{"compound": "a-TiO₂ slab with 4.1 surface OH per nm²", "system": "reaction C5H13O3Si* + H2O → C5H14O3Si + OH* at a full inhibitor layer of trimethoxy(propyl)silane (bound by Si(nPr)(OMe)3 + H* → SiC5H13O2* + CH4O; 2.0 per nm²), 1.46 nm² surface unit cell, gas-phase pressure of 10 Pa", "method": "transition-state theory on HSE06-D3(BJ)//r2SCAN+rVV10", "remark": "r2SCAN+rVV10 missed its lab check on layers' densities and losses; one patch of a glass that a learned potential made; the loss may only thin the layer; the reference surface relaxed to a lower form; with estimated vibrations", "log₁₀ of the net reaction rate per surface site (s⁻¹) at 150 °C, side reactions ignored": -9.8, "log₁₀ of the net reaction rate per surface site (s⁻¹) at 250 °C, side reactions ignored": -6.4, "log₁₀ of the net reaction rate per surface site (s⁻¹) at 350 °C, side reactions ignored": -4.2, "log₁₀ of the net reaction rate per surface site (s⁻¹) at 450 °C, side reactions ignored": -3.0}
{"compound": "one B atom in Cu(110) (substitutional site, top surface layer)", "method": "BEEF-vdW on rescaled rev-vdW-DF2 geometries", "remark": "the same calculation in rev-vdW-DF2 missed its lab check on pure metals", "reaction energy of B-for-Cu substitution by BH₃ gas, with 3/2 H₂(g) and solid Cu as by-products [eV]": 0.34}
{"compound": "Rh(acac)2 adsorbed on Si-terminated MnP-type RhSi(011) (axes b < a < c)", "system": "acac: acetylacetonate", "method": "rev-vdW-DF2", "net QTAIM charge on the adsorbate [e]": -1.78, "change in work function due to adsorption of one adsorbate per 1.58 nm² [eV]": -0.98, "highest harmonic vibrational frequency of the adsorbate [cm-1]": 3104}
{"compound": "β-Si₃N₄(0001) with 6.0 OH/nm² and 6.0 NH/nm²", "system": "band of the torsion of OH bonded to Si (mixed with the bend of NH bonded to two Si; 3 modes per cell), 1.5 nm² surface cell", "method": "r2SCAN+rVV10", "remark": "less sure, as it couples to atoms that were held", "participation of the named motion in the band [%]": 56}
{"compound": "free-standing SnO₂ in the rutile structure (P42/mnm, (100) slab, thickness = 6 cation layers)", "system": "before adsorption", "method": "PBEsol on r2SCAN+rVV10 geometries", "remark": "not checked against measurements", "surface energy (mean of both faces) [J/m2]": 1.3, "energy relative to bulk rutile (P42/mnm) [meV per cation]": 400.7, "magnitude of the vacuum potential step across the slab [eV]": 0.00}
{"compound": "Ti(C₂H₅)Cl₃* → Ti(C₂H₄)Cl₃* + H* on the Al-terminated Al₃Ti(110) surface", "method": "optB88-vdW//rev-vdW-DF2", "remark": "the same calculation in rev-vdW-DF2 missed its lab check; the program warned about an electronic state; further bonds break past the saddle", "activation barrier relative to the adsorbed reactant [eV]": 0.91}
{"compound": "clean (001) surface of silicon with 2×1 periodicity", "system": "reaction GeH4(g) → GeH3* + H* (dissociative adsorption; GeH3 goes to the C atom and H to the Si atom) at the two atoms of one dimer (bare Si and bare C), 2.36 nm² supercell", "method": "r2SCAN+rVV10", "TS distance between the Ge and C atoms that become bonded [Å]": 2.64, "TS distance between the H and Si atoms that become bonded [Å]": 1.63, "R(Ge-H) in the transition-state geometry, bond broken [Å]": 1.74, "lower bound on the size of the imaginary frequency along the reaction coordinate at the TS [cm-1]": 181}
{"compound": "amorphous InGaZnO4 of low density (4.75 g/cm³)", "system": "O atom (bonded to 2 In and 1 Zn; 3.89 Å from the defect) at an O vacancy holding one H (charge +1; as H on metal; the missing O was bonded to 2 In and 1 Ga; nearest metals Ga at 1.7 Å, In at 2.1 Å, Zn at 3.3 Å, In at 3.4 Å and In at 3.6 Å)", "method": "LAK on r2SCAN geometries", "remark": "such values missed their lab check; a learned potential made the glass; includes a lasting rearrangement of the glass", "¹⁷O quadrupolar coupling constant C_Q [MHz]": 5.09}
{"compound": "gas-phase protolysis Ni(CH2CHCH2)Cp + HCOOH → Ni(CH2CHCH2)(HCOO) + CpH", "method": "PBE0-D3(BJ)//ωB97X-D3(BJ)", "remark": "the same calculation in ωB97M-V missed its lab check on activation energies; part of the path wasn't followed, so the barrier may be higher", "enthalpy of activation at 298 K (singlet pathway, from separated reactants) [kJ mol⁻¹]": 47.4}
{"compound": "the Σ9 (552)/(-1-12)[1-10] asymmetric tilt grain boundary in CsCl-type RhAl", "method": "r2SCAN meta-GGA", "min. Al-Al interatomic distance, d_min [Å]": 2.63, "smallest distance between an aluminum atom and any rhodium atom [Å]": 2.29, "min. Rh-Rh interatomic distance, d_min [Å]": 2.75}
{"compound": "zincite (zinc oxide)", "system": "Sc substitutional on Zn, N_defect = 1e20 cm^-3, charge state +1, free-carrier scattering omitted", "method": "r2SCAN + T-matrix and Boltzmann transport", "remark": "this method missed its lab check on dopants that give free carriers; the defect's scattering is probably a little low; the longest shear waves are probably too slow", "average rate of phonon scattering by defects at 0.5 THz [ns⁻¹]": 0.064, "average rate of phonon scattering by defects at 1 THz [ns⁻¹]": 0.59}
{"compound": "amorphous InZnO_x (In/Zn = 1/2)", "system": "Zn atom (neighbours O at 1.91, 1.92 and 1.95 Å; nearest metal In at 2.84 Å; 1.73 Å from the defect) at an O vacancy (charge +1; the missing O was bonded to 2 In and 1 Zn; nearest metals Zn at 1.7 Å, In at 1.8 Å, In at 2.3 Å, In at 3.3 Å and Zn at 3.6 Å)", "method": "LAK on r2SCAN geometries", "remark": "a learned potential made the glass; this form is never the stable one in HSE06", "l = 0 component of the spin population in the atom's PAW augmentation sphere [electrons]": 0.030, "spin-up minus spin-down p occupancy of the atom's PAW sphere [electrons]": 0.052, "on-site d spin population (PAW sphere) [electrons]": 0.010}
{"compound": "Ru(0001) (clean surface)", "system": "reacted W(NtBu)2(NMe2)2 (split into C10H24N3W (on Ru) and C2H6N (on Ru)), adsorbate coverage of 0.63 per nm²", "method": "r2SCAN on r2SCAN+rVV10 geometries", "remark": "other products may be lower", "adsorbate-modified work function [eV]": 3.45}
{"compound": "monoclinic hafnium oxide", "space_group": "P2₁/c", "system": "Ti substitutional on Hf, charge -2, spin 1, about C1 symmetry, nucleus: Hf with 7 O at 2.06 to 2.25 Å, 4.02 Å from the atom with the most spin", "method": "r2SCAN on HSE06 geometries", "remark": "hardly checked against measurements for such a metal; the isotropic part lacks core polarization", "A_iso(¹⁷⁷Hf) [MHz]": 2.46, "dipolar ¹⁷⁷Hf hyperfine coupling constant T (A∥ = a_iso + 2T) [MHz]": 0.19}
{"compound": "amorphous In-Zn oxide (In:Zn = 1:5)", "system": "O atom (bonded to 4 Zn; 3.52 Å from the defect) at an O vacancy holding one H (charge +1; as H on metal; the missing O was bonded to 1 In and 3 Zn; nearest metals Zn at 1.9 Å, Zn at 2.0 Å, In at 2.4 Å, Zn at 2.8 Å and Zn at 3.1 Å)", "method": "r2SCAN meta-GGA", "remark": "such values missed their lab check; a learned potential made the glass", "¹⁷O quadrupolar coupling constant C_Q [MHz]": -2.80, "asymmetry ηQ of the quadrupole coupling tensor": 0.32}
{"compound": "monoclinic Sc₃OsC₄", "space_group": "C2/m", "system": "r²SCAN geometry, b < c < a setting", "method": "r2SCAN + Boltzmann transport with a constant mean free path", "remark": "this method missed its lab check; may not be converged; the bands' parts of the mean Hall coefficient nearly cancel, so unequal scattering could change even its sign; so anisotropic that a polycrystal's value can lie far from the mean", "ordinary ⟨RH⟩ (295 K, B → 0, orientation average) [×10⁻¹⁰ m³/C]": 0.858}